Simulation summary

| formula | case | method | remark | binding energy (positive if bound) relative to 2 separate atoms of interstitial H 4.5 Å into the amorphous Hf0.5Zr0.5O2, Fermi level at the CBM of amorphous Hf0.5Zr0.5O2 [eV] |
|---|---|---|---|---|
| oxygen vacancy with 2 incorporated hydrogen atoms near the interface of amorphous Hf0.5Zr0.5O2 on amorphous SiO2 | 1.2 Å into the amorphous Hf0.5Zr0.5O2 from interface 1 | r2SCAN | one site in one model; not checked against measurements | -3.28 |